Simulation summary

Q: What does DFT (r2SCAN) give for an O atom (bonded to 2 Ga and 1 Zn; 3.11 Å from the defect) at interstitial H (charge +1; as a hydroxyl; nearest metals Ga at 2.4 Å, In at 2.6 Å, Zn at 3.2 Å, Zn at 3.4 Å and Ga at 3.8 Å) in low-density a-InGaZnO₄ (ρ = 5.24 g/cm³) (remark: not checked against measurements; a learned potential made the glass; the structure isn't a minimum in HSE06; without the cell's charged background, about 0.2 eV higher per unit of positive charge; with the core hole its sign may differ)?
A: The initial-state O 1s binding-energy shift (relative to its element's mean in the defect-free film) is 0.03 eV and the initial-state O 1s binding-energy shift (relative to the same atom without the defect) is -0.10 eV.